Al2 Ga1 P3 (P3m1), (0001) biaxial strain, ε∥ = -2.4%, ε⊥ = 0 by DFT-LDA → static dielectric constant 10.8
O2 Si1 (P3_121), (0001) plane strained biaxially by +3.6% by DFT-LDA → static dielectric constant 4.6 [expt.: unstrained O2 Si1 (quartz, P3121): static permittivity 4.52]
Ba2 O6 Sn1 Ti1 (Fm-3m), (001) plane strained biaxially by -1.2% by GGA-PBEsol → static dielectric constant 29.7
ordered Mg0.75Zn0.25O (Pmm2), (010) biaxial strain, ε∥ = +1.5%, ε⊥ = 0 by GGA-PBEsol → static dielectric constant 8.9
Sn2PtS6 (P-3m1) by PBE+D3(BJ) → static dielectric constant 16.3
F6 K2 Si1 (Fm-3m), (111) plane strained biaxially by +0.5% by DFT-LDA → static dielectric constant 4.9
tetragonal SrHfO3 by GGA-PBE → static dielectric constant 38.9 [expt.: SrHfO3 (Pnma): static permittivity 28 (single crystal)]
Ce1 O3 Sr1 (P3m1) by GGA-PBE → static dielectric constant 28.1